Calculated properties

Sc4NO3 in Pm-3m by HSE12s+SOC => density of electronic states g(E) within roughly 0.2 eV on either side of the Fermi level 0.251 states/eV per atom
AgCuIn4 in P4/mmm by MACE-MPA-0 (machine-learned potential) => c44 16.98 GPa, isotropic Poisson ratio (VRH) 0.350, vL (polycrystal) 3.096 km/s, polycrystalline shear wave velocity 1.486 km/s, elastic Debye temperature θD 173.5 K
IrHf in P4/mmm by r2SCAN => ρ_calc 17.83 g/cm^3, mean NN distance 2.838 Å, unit-cell parameter a 3.083 Å, lattice parameter c 3.633 Å, average Hf-site bond length (12 nearest neighbors) 2.919 Å
PoAlGaS₄ in I-4 by PET-MAD-S 1.6 (machine-learned potential) => elastic Debye temperature θD 252.4 K